| crystal | space group | theory | calculated direct gap E_g^dir [eV] |
|---|---|---|---|
| Cs2MnO4 | Pnma | hybrid DFT (HSE06) | 1.97 |